DFT results

trigonal V₂N (#162), F hopping between interstitial positions, in the fastest direction, within the (001) plane, under 1 bar each of HF and H2, as if the solution stayed dilute and no compound formed by r2SCAN + harmonic transition-state theory (remark: not checked against measurements; reaching this path from the most stable site may cost more) -> log₁₀ of the permeability Φ (atoms m⁻¹ s⁻¹) at 100 °C -20.7, log₁₀ of the permeability Φ (atoms m⁻¹ s⁻¹) at 400 °C -3.9, log₁₀ of the permeability Φ (atoms m⁻¹ s⁻¹) at 800 °C 4.0
cubic Pd (#225), Br hopping between interstitial positions, under 1 bar of Br2, as if the solution stayed dilute and no compound formed by r2SCAN+rVV10 + harmonic transition-state theory on rescaled r2SCAN geometries and vibrations (remark: not checked against measurements; run without spin, though r2SCAN would give the crystal moments; the small cell strains the interstitial, raising its energy; the small cell strains the saddle, raising its energy; the barrier differs much at the rougher settings that chose the path) -> log₁₀ of the permeability Φ (atoms m⁻¹ s⁻¹) at 100 °C -41.4, log₁₀ of the permeability Φ (atoms m⁻¹ s⁻¹) at 400 °C -14.9, log₁₀ of the permeability Φ (atoms m⁻¹ s⁻¹) at 800 °C -2.6
orthorhombic MoN (#62), Cl hopping between interstitial positions, at rest Cl takes a site of N and pushes that atom out, in the fastest direction, along [010], under 1 bar of Cl2, as if the solution stayed dilute and no compound formed by RPBE + harmonic transition-state theory on rescaled r2SCAN geometries and vibrations (remark: not checked against measurements; the defect's cell may have distorted, which slightly raises its energy; the small cell strains the interstitial, raising its energy; the small cell strains the saddle, raising its energy; an unconverged hop may be higher; a lower path may have been missed) -> log₁₀ of the permeability Φ (atoms m⁻¹ s⁻¹) at 100 °C -126.1, log₁₀ of the permeability Φ (atoms m⁻¹ s⁻¹) at 400 °C -62.3, log₁₀ of the permeability Φ (atoms m⁻¹ s⁻¹) at 800 °C -32.6
cubic WN (#221), Cl hopping between interstitial positions, at rest Cl takes a site of N and pushes that atom out, under 1 bar each of HCl and H2, as if the solution stayed dilute and no compound formed by r2SCAN+rVV10 + harmonic transition-state theory on rescaled r2SCAN geometries and vibrations (remark: not checked against measurements; the lowest interstitial has a host atom off its site, which may take a high barrier to reach; in the undisturbed crystal it would dissolve less, bind to vacancies much more strongly and perhaps move faster; one saddle of the network is mostly a move of host atoms, with an assumed prefactor; a lower path may have been missed) -> log₁₀ of the permeability Φ (atoms m⁻¹ s⁻¹) at 100 °C -110.6, log₁₀ of the permeability Φ (atoms m⁻¹ s⁻¹) at 400 °C -54.0, log₁₀ of the permeability Φ (atoms m⁻¹ s⁻¹) at 800 °C -27.7